First-principles data

Task: estimate the HSE06 result for O_i in the interfacial region of SiO₂ on Si(110) (0.5 Å into the Si from interface 2, bonded to 2 Si at charge 0) (remark: one site in one model; shallow levels aren't counted).
Answer: stable defect charge state q from VBM to CBM of Si 0.00 e

Q: What does TASK give for C_Si near the Si₄O₅N₂/Si(001) interface (d_int = 3.5 Å (in Si, from interface #1)) (remark: one site in one model; shallow levels aren't counted)?
A: The stable defect charge state q from VBM to CBM of Si is 0.00 e.

Q: What does HSE06 give for a Si dangling bond (backed by two Si and one O) with added NH2 near the interface of HfO2 on Si(001) (0.6 Å into the Si from interface 2, the lower (001) face of Si against HfO2) (remark: one site in one model; shallow levels aren't counted; a lower structure may be missing; the passivant also bonds to other atoms; its depth differs with its charge)?
A: The stable defect charge state q from VBM to CBM of Si is 0.00 e.

Task: estimate the TASK result for an O vacancy near the interface of HfO2/SiO2 on Si(001) (model 2) (d = 1.0 Å from interface 1 (upper Si(001)/a-SiO₂ interface) into amorphous SiO₂) (remark: one site in one model; shallow levels aren't counted).
Answer: stable defect charge state q from VBM to CBM of Si 0.00 e

Task: estimate the TASK result for near-interfacial V_N (H added) in Si₃N₄/Si(001) (2.1 Å deep in a-Si₃N₄, measured from interface 1) (remark: one site in one model; shallow levels aren't counted; includes a wider rearrangement of the stack; the defect moves or rebonds away from this site).
Answer: stable defect charge state q from VBM to CBM of Si 0.00 e

Task: estimate the r2SCAN result for Hf on Si's site near the interface of Hf0.5Zr0.5O2/SiO2 on Si(001) (0.8 Å into the amorphous SiO2 from interface 2, the first interface of SiO2 with Hf0.5Zr0.5O2, at a site bonded to 4 O) (remark: one site in one model; shallow levels aren't counted).
Answer: stable defect charge state q from VBM to CBM of Si 0.00 e

Q: What does r2SCAN give for interstitial H near the interface of Si2N2O on Si(001) (4.5 Å into the amorphous Si2N2O from interface 2, bonded to 1 N at charge +1, bonded to 1 N at charge -1) (remark: one site in one model; shallow levels aren't counted; its depth differs with its charge)?
A: The stable defect charge state q from VBM to CBM of Si is 1 e.